Formula, Space group, Method, Remark, Formation energy per atom [eV per atom]
BGaP₂, P6̄m2, rVV10, -, 0.4
AlBiO₃, I4/mcm, revPBE, doubtful: it includes the strain energy of another functional's geometry, -1.8
Al₃Cu₂Pt, Fmm2, DFT-PBEsol, -, -0.3
EuZnAlP2, P21/m, DFT-PBE, -, -0.7
Ca₆GeN₂Si, Fm3̄m, DFT-PBEsol, -, -0.8
TiNbCSi, R3m, DFT-PBE, -, -0.6
AsCl₃I₃Sb, P3, r2SCAN+D3(BJ), doubtful: it includes the strain energy of another functional's geometry, -0.7
Ga₂In₂SeTe₃, Pmm2, DFT-PBEsol, -, -0.3